Simulation summary

HSE06 hybrid DFT run on m-ZrO2, Mn-on-Zr substitution (Mn_Zr), charge +1, spin 2, about C1 symmetry, nucleus: O with 3 Zr at 2.05 to 2.19 Å, 4.1 Å from the atom with the most spin finished: principal ¹⁷O hyperfine value (smallest in size) = -0.05 MHz, principal ¹⁷O hyperfine value (middle in size) = -0.12 MHz, principal ¹⁷O hyperfine value (largest in size) = -4.62 MHz, core-polarization part of the isotropic ¹⁷O hyperfine coupling = 1.15 MHz
LAK on r²SCAN geometries run on a-GaZnO (Ga:Zn = 5:1), O atom (bonded to 3 Ga; 3.08 Å from the defect) at interstitial H (charge -1; as H on metal; nearest metals Ga at 1.5 Å, Ga at 2.4 Å, Ga at 2.6 Å, Ga at 3.0 Å and Ga at 3.1 Å) (remark: such values missed their lab check; a learned potential made the glass; usually not the lowest form at this charge) finished: quadrupole coupling C_Q of ¹⁷O = 5.05 MHz
PBEsol on r²SCAN geometries run on TaN (space group P-6m2), dissolved La, rich limits set by the pure elements or spontaneous vacancies, ignoring other compounds (remark: the same calculation in r2SCAN missed its lab check; a structure wasn't relaxed in its final electronic state; may not be converged with the cell's size; this route is in doubt) finished: equilibrium activation energy of diffusion by Ta vacancies, from its most stable site (Ta-rich) = 6.12 eV, equilibrium activation energy of diffusion by Ta vacancies, from its most stable site (N-rich) = 3.45 eV
HSE06 hybrid DFT run on AlN, Zn-on-Al substitution next to a Zr-on-Al substitution (Zn_Al–Zr_Al), charge -1, spin 1/2, about Cs symmetry, nucleus: Al with 4 N at 1.82 to 1.90 Å, 3.14 Å from the atom with the most spin, mean of 2 alike (remark: the isotropic part lacks core polarization) finished: isotropic ²⁷Al hyperfine coupling a = 4.05 MHz, axial ²⁷Al hyperfine coupling b (A∥ = a + 2b) = 0.94 MHz
ωB97M-V/SMD//B3LYP-D4 run on the aqueous cleavage of the Sn-O bond of Sn(OH)3-OSn(OH)3 (a cluster model of SnO2) by HO2⁻ (keeping its O-O bond), 3 further explicit waters, etchant at 1 mol/L, a path on which the metal first binds the new group (remark: this method missed its lab check; includes the metal's uptake of water; the metal may hold too few waters; forms with a further bridge, which can be much lower, were left out) finished: electronic energy of the reactant complex relative to the separated reactants = -215.4 kJ/mol, electronic energy of the first intermediate relative to the separated reactants (with the bond whole and a new group other than water on the metal) = -224.5 kJ/mol, electronic energy of the second transition state relative to the separated reactants (H transfer) = -219.5 kJ/mol
r²SCAN+rVV10 run on zinc blende Zn0.67Mg0.33O with uncompensated vacancies on 4.17% of the O sites, stress-free, one quasi-random Zn32Mg16O46 cell finished: mean Bader charge of Zn = 1.18 e, mean Bader charge of Mg = 1.73 e, mean Bader charge of O = -1.43 e
transition-state theory on HSE06-D3(BJ)//r²SCAN+rVV10 with a CCSD(T) cluster correction run on Si0.5Ge0.5(100)-(2×1), with one H on each dimer atom, etch step (*Si)Ge(OH)3 + H2O(g) + H2O(g) → *SiH + Ge(OH)4(g) + H2O(g) (H2O breaking the last Ge-Si back bond, with a second H2O as the proton's relay; once the site has reacted with 2 H2O), at the Ge that starts bonded to O at 1.78, O at 1.79, O at 1.80 and Si at 2.40 Å, whose 2.40 Å bond breaks, 1.22 nm² cell (remark: r2SCAN+rVV10 missed its lab check on barriers; one random arrangement of the alloy; the relay never takes the proton) finished: log10 of the rate constant of crossing the barrier in s⁻¹ (from the adsorbed state, 25 °C) = -23.6, log10 of the rate constant of crossing the barrier in s⁻¹ (from the adsorbed state, 250 °C) = -8.2, log10 of the rate constant of crossing the barrier in s⁻¹ (from the adsorbed state, 600 °C) = -0.1
DLPNO-CCSD(T)/CBS//B3LYP-D4 plus ωB97M-V/SMD solvation run on the aqueous cleavage of the Si-N bond of SiF3-N(SiH3)2 (a cluster model of silicon nitride) by HF2⁻, no further explicit waters, etchant at 1 mol/L, associative path (remark: this method missed its lab check; with so few waters the barrier may be far off; ωB97M-V's Si-N barriers are far below those from measured etch rates) finished: Gibbs energy barrier at 25 °C (largest rise from the reactants or any minimum reached first) = 60.1 kJ/mol, log10 of the Eyring rate per bond in s⁻¹ (25 °C, 1 mol/L of etchant) = 2.3
HSE06 ΔSCF run on amorphous HfO2 on amorphous InGa3Zn2O8, In atom (bonded to 6 O at 2.09 to 2.41 Å; 3.0 Å from the defect's centre; 2.0 Å into the amorphous InGa3Zn2O8 from the interface) at a Ga vacancy with added H (charge -2; 3.0 Å into the amorphous InGa3Zn2O8 from the interface) in a stack (remark: atoms' shifts narrowly missed their lab check; one small model of the interface; includes a wider rearrangement of the stack; an unsure alignment) finished: core-level In 3d binding-energy shift (relative to the same atom without the defect) = -0.47 eV
DFT-LDA run on (Li, Hf)-codoped w-GaN with Li on 12.5% and Hf on 25% of cation sites, stress-free, one quasi-random Ga30Hf12Li6N48 cell, uniform polarization reversal through the layered hexagonal structure (remark: not checked against measurements) finished: switching barrier = 134.4 meV per formula unit, energy of the reversed state relative to the start, with the dopants left in place = -1.2 meV per formula unit, spontaneous polarization (half the charge switched along c) = 111.6 μC/cm²
r2SCAN meta-GGA run on HfSiO4 (space group I4_1/amd, No. 141), Si antisite on the Hf site next to interstitial H (Si_Hf–H_i), in its lowest form at each charge (remark: not checked against measurements) finished: transition level above valence band (+1/-1) = 3.09 eV, pressure coefficient of the transition level's height above the valence band (+1/-1) = 45 meV/GPa, pressure coefficient of the transition level's depth below the conduction band (+1/-1) = -20 meV/GPa
HSE06 on r²SCAN geometries run on a-In–Ga–Zn–O with cation ratio In:Ga:Zn = 3:2:1, In atom (bonded to 5 O at 2.07 to 2.32 Å), defect-free, quenched sample 6 (remark: such values missed their lab check, which had only other elements; a learned potential made the glass) finished: quadrupole coupling C_Q of ¹¹⁵In = 280 MHz
LDA on r²SCAN+rVV10 geometries run on FE PbZr0.5Ti0.5O3 (tetragonal, P4mm, (001) orientation) between the Rh-terminated faces of two RhAl(001) electrodes shorted together, 16 cation planes thick, ending in (Zr,Ti)O2 below and PbO above, ordered alloy, CsCl-type RhAl strained to fit the film, abrupt single-domain model, at the top electrode (remark: the same calculation in r2SCAN+rVV10 missed its lab check; the electrode is strained by up to 5.2%; a band edge is near the Fermi level in r2SCAN+rVV10, so carriers may spill into the film; includes any change in the interface's bonding) finished: change in the electron barrier on polarization switching (pointing away from the electrode minus toward it) = 0.55 eV
LAK on r²SCAN geometries run on a-In–Ga–Zn–O with cation ratio In:Ga:Zn = 10:1:1, O atom (bonded to 3 In and 1 Zn; 2.44 Å from the defect) at an O vacancy (charge +2; the missing O was bonded to 3 In and 1 Zn; nearest metals In at 2.0 Å, Zn at 2.2 Å, In at 2.2 Å, In at 2.9 Å and Zn at 3.1 Å) (remark: such values missed their lab check; a learned potential made the glass; includes a lasting rearrangement of the glass) finished: quadrupole coupling C_Q of ¹⁷O = -2.35 MHz
PBEsol on HSE06 geometries run on zircon-type ZrSiO4, F-on-O substitution next to interstitial H (F_O–H_i), charge -1, spin 1/2, about C1 symmetry, nucleus: O with 1 Si at 1.65 Å and 2 Zr at 2.17 to 2.25 Å, 4.49 Å from the atom with the most spin finished: isotropic ¹⁷O hyperfine coupling a = -6.70 MHz, axial ¹⁷O hyperfine coupling b (A∥ = a + 2b) = -0.22 MHz, net spin on the atom (in its Voronoi cell) = 0.001 electrons
ωB97X-D3(BJ) run on gaseous Sc(NH2)(OiPr)2⁻, doublet, anion of: amidodiisopropoxoscandium finished: Sc-N distance = 2.049 Å, Sc-O distance (center to ligand) = 1.920 Å, smallest N-Sc-O angle = 111 degrees, largest N-Sc-O angle = 112 degrees, O-Sc-O angle = 116 degrees